Calculated properties

| compound | symmetry | case | method | result | experiment |
|---|---|---|---|---|---|
| hexagonal Tb₂O₃ | - | - | GGA-PBEsol | lattice constant a 3.668 Å; lattice constant c 5.765 Å; density 9.041 g/cm³; mean distance to the nearest neighbour 2.275 Å; shortest distance from Tb to its first shell of neighbours 2.206 Å; longest distance from Tb to its first shell of neighbours 2.549 Å | Tb2O3 (Ia-3): density 7.87 g/cm³ |
| FeIr₃ intermetallic | Pm-3m, #221 | uniaxial strain ∥ [001]: +0.8% | PET-OMat-S (machine-learned potential) | volume 14.0 Å³ per atom | - |
| C₁₀H₁₀Cl₂HgN₆O₂ | P-1, #2 | external pressure of 3 GPa | DD-RSH-CAM | calculated smallest direct gap 4.867 eV | - |
| Bi₃SbTe₆ | R3m, #160 | - | HSE06 hybrid DFT | calculated smallest direct gap 0.715 eV | - |
| Pb₃SSe₂ | P-3m1, #164 | biaxially strained by -1.5% in the (0001) plane | r2SCAN meta-GGA | lowest optical phonon at the zone centre (negative if imaginary) 27.97 cm⁻¹ | - |
| Au₂CdSnS₄ (gold cadmium tin sulfide) | I-42m, #121 | - | r2SCAN meta-GGA | volume 24.1 Å³ per atom | - |
| UPd₄Sn intermetallic | F-43m, #216 | - | MACE-MPA-0 (machine-learned potential) | shear modulus (Hill average) 32.61 GPa; Young's modulus (Hill average) 90.49 GPa; elastic constant C11 167.0 GPa; elastic constant C12 117.7 GPa; elastic constant C44 39.31 GPa; Poisson's ratio (Hill average) 0.388 | - |
| Mg2Ti2Ir2InAl | P-4m2 | -1% biaxial strain in the (001) plane | MVS | hole mass (harmonic mean over directions) 0.685 m_e; median energy of the optical transitions 2.791 eV | - |